Computed values

In-Zn-O in the amorphous phase (In:Zn at. ratio 2:1), O atom (bonded to 2 In and 2 Zn; 3.17 Å from the defect) at an O vacancy (charge +2; the missing O was bonded to 1 In and 3 Zn; nearest metals Zn at 2.0 Å, Zn at 2.0 Å, Zn at 2.3 Å, In at 2.7 Å and In at 3.3 Å) by DFT-r2SCAN (remark: such values missed their lab check; a learned potential made the glass) → quadrupole coupling C_Q of ¹⁷O 3.12 MHz, field-gradient asymmetry η 0.17
Ca-doped monoclinic ZrO₂ (P21/c) with Ca on 9.38% of cation sites and charge-compensating vacancies on 4.69% of O sites, 0 GPa, Zr₂₉Ca₃O₆₁ quasirandom supercell, single configuration by DFT-PBEsol (remark: not checked against measurements; the polar phase is strongly distorted) → energy relative to the polar Pca21 phase -37.6 meV per formula unit
reaction AlH3(N(CH3)3)* → AlH3* + N(CH3)3* on Ir(111) precovered with 11.6 F per nm², 1.03 nm² surface supercell by optB88-vdW//rev-vdW-DF2 (remark: the same calculation in rev-vdW-DF2 missed its lab check on clean surfaces' barriers; only an estimate, as no saddle converged) → energy of the transition state relative to the gas-phase reactant -3.66 eV
C (space group Fd3̄m, no. 227), Cu at a substitutional site (CuC), charge +1, spin 1, about C3v symmetry, nucleus: C with 4 C at 1.53 to 1.55 Å, 3.86 Å from the atom with the most spin, mean of 3 alike by DD-PBE0 on HSE06 geometries → isotropic ¹³C hyperfine coupling a 9.68 MHz, axial ¹³C hyperfine coupling b (A∥ = a + 2b) 1.98 MHz, net spin on the atom (in its Voronoi cell) 0.028 electrons
clean AlN(101̄0) slab, surface Al atom (bonded to 3 N, and to N of the adsorbate; 0.1 Å below the adsorbate-free surface's top heavy atom) beside intact adsorbed NF3, at a coverage of 1.08/nm² by PBEsol ΔSCF on r2SCAN+rVV10 geometries (remark: its lab check passed, but had no case like this; at best metastable, as a reacted form is lower) → core-level Al 2p3/2 binding-energy shift (relative to the substrate's own line) 0.74 eV
the gas-phase dissociative ionization e⁻ + ZnCl2(C2H4) → ZnCl2⁺ + C2H4 + 2 e⁻ by ωB97M-V//ωB97X-D3(BJ) (remark: not checked against measurements) → thermochemical threshold energy at 0 K 12.06 eV
the gas-phase reaction SiH3(NHiPr) → SiH2 + iPrNH2 by transition-state theory on r2SCAN-D4//PBE0-D3(BJ) (remark: not checked against measurements; the saddle lies below the separated products) → log10 of the high-pressure rate constant in s⁻¹ (200 °C) -16.7, log10 of the high-pressure rate constant in s⁻¹ (300 °C) -11.4, log10 of the high-pressure rate constant in s⁻¹ (400 °C) -7.8
gaseous ZrClBr, name: bromochlorozirconium by ωB97M-V//ωB97X-D3(BJ) → ground-state spin multiplicity 3
pristine W(110), dimethylbis(methylcyclopentadienyl)hafnium adsorbed on a full inhibitor layer of aniline (bound by aniline → C6H6N* + ½ H2; 2.0 per nm²), less one molecule per cell,, 1.48 nm² surface unit cell, gas-phase pressure of 10 Pa by transition-state theory on rev-vdW-DF2//r2SCAN+rVV10 (remark: not checked against measurements; with estimated vibrations) → log10 of the equilibrium fractional coverage by the intact molecule, ignoring reactions (250 °C) -3.8
amorphous In-Ga-Zn oxide (In:Ga:Zn = 1:1:4), O atom (bonded to 4 Zn at 1.94 to 2.05 Å), defect-free, quenched sample 4 by DFT-r2SCAN (remark: such values missed their lab check; a learned potential made the glass) → quadrupole coupling C_Q of ¹⁷O 3.84 MHz, field-gradient asymmetry η 0.72
pair of neutral H and Lu atoms in vacuum, lowest-lying state found, measured from the free-atom dissociation limit by scalar-relativistic LDA (remark: not checked against measurements) → interaction energy (1.3 Å apart) -0.296 eV, interaction energy (1.4 Å apart) -1.562 eV, interaction energy (1.5 Å apart) -2.405 eV
decomposition of surface-bound Mo(CH₃)Cl₂ to surface-bound Mo(CH₃)Cl and chlorine adatom on Mo(110) by optB88-vdW//rev-vdW-DF2 (remark: this method puts whole depositions too far uphill) → reaction energy (each species adsorbed separately) -0.86 eV
bare Cu(111) surface, C atom (in C5CrO5; bonded to O and Cr) of reacted Cr(CO)6 (split into C5CrO5 (on Cu) and CO (on Cu)), at a coverage of 1.14/nm² by r2SCAN on r2SCAN+rVV10 geometries (remark: other products may be lower; a charge-transfer final state, so the main line may lie higher) → Bader charge of C (with the core hole, counting its charge) 0.28 e, adsorbate's gain of Bader electrons with the core hole (which overstates the charge transfer) 0.82
a-Ta₂O₅ (4.7 OH/nm²), reaction O-H* + MoCl5 → O-MoCl4* + HCl at a full inhibitor layer of acetylacetone (enol) (bound by Hacac + OH* → C5H7O2* + H2O; 3.1 per nm²), 1.27 nm² surface unit cell, gas-phase pressure of 10 Pa by transition-state theory on optB88-vdW//r2SCAN+rVV10 (remark: not checked against measurements; one patch of a glass that a learned potential made; the slab has a lower form; with estimated vibrations) → log10 of the rate constant of the reaction from the adsorbed state in s⁻¹ (400 °C) 3.6
reactant complex (RC) of MoCl₅(g) + cyclo[NHSiH₂NHSiH₂](g) → Mo(NHSiH₂NHSiH₂Cl)Cl₄(g), doublet; second reactant: a molecular model of a silazane ring of two Si; surface modeled: silicon nitride by PBE0-D3(BJ)//ωB97X-D3(BJ) (remark: not checked against measurements; a structure keeps a stray imaginary mode) → enthalpy at 298 K relative to the separated reactants -91.9 kJ/mol
bare RuAl(110), surface Ru atom (bonded to H, 6 Al and 4 Ru, and to Si of the adsorbate; 0.1 Å above the adsorbate-free surface's top heavy atom; one of 2 alike) beside reacted SiH2(NMe2)2 (split into C4H12N2Si (on Al and Ru) and 2 × H (on Ru)), coverage 1.00 per nm² by RPBE ΔSCF on r2SCAN+rVV10 geometries (remark: its lab check passed, but had no case like this; other products may be lower) → core-level Ru 3d5/2 binding-energy shift (relative to the substrate's own line) 0.23 eV